DFT results

Task: estimate the HSE06 result for the (112̄0) surface of Ti₄InGeN₂ (P6̄m2) (7.6 Å film) (remark: doubtful: it includes the strain energy of another functional's geometry).
Answer: surface energy 1.9 J/m²

Q: What does LDA give for the (112̄0) surface of ordered In₀.₂Ga₀.₈P₀.₄Sb₀.₆ (R3m) (4.2 Å film) (remark: doubtful: it includes the strain energy of another functional's geometry)?
A: The surface energy is 0.5 J/m².

Task: estimate the PET-OMat-S (machine-learned potential) result for the (100) surface of AuAsTe (C2/m) (22.9 Å film).
Answer: surface energy 0.4 J/m²

Task: estimate the HSE06 result for the (110) surface of HfTi₂C₂N (I4mm) (6.6 Å film) (remark: doubtful: it includes the strain energy of another functional's geometry).
Answer: surface energy 1.5 J/m²

Task: estimate the MACE-MPA-0 (machine-learned potential) result for the (0001) surface of Sc2Pd2Sn (R-3m) (9.8 Å film).
Answer: surface energy 1.1 J/m²

Q: What does HISS+SOC give for the (010) surface of YScTe₃ (P2₁/m) (6.3 Å film) (remark: doubtful: it includes the strain energy of another functional's geometry)?
A: The surface energy is 0.6 J/m².

Q: What does HSE06 give for the (0001) surface of Zr2CuZn6 (P-3m1) (11.0 Å film) (remark: doubtful: it includes the strain energy of another functional's geometry)?
A: The surface energy is 1.2 J/m².

Q: What does rigid-ion Morse (force field) give for the (010) surface of Sr₂ZrSnO₆ (P2₁/c) (11.5 Å film)?
A: The surface energy is 1.8 J/m².

Q: What does HISS give for the (0001) surface of Hg (P6₃/mmc) (13.3 Å film) (remark: doubtful: it includes the strain energy of another functional's geometry)?
A: The surface energy is 0.2 J/m².

Q: What does HSE12s+SOC give for the (110) surface of Heusler Ni₂CuSb (6.3 Å film) (remark: doubtful: it includes the strain energy of another functional's geometry)?
A: The surface energy is 1.2 J/m².

Q: What does BLYP give for the (100) surface of LaPdBi₂ (P4/nmm) (9.3 Å film) (remark: doubtful: it includes the strain energy of another functional's geometry)?
A: The surface energy is 0.4 J/m².

Task: estimate the r2SCAN result for the (110) surface of laurionite-type SrHOI (9.2 Å film).
Answer: surface energy 0.4 J/m²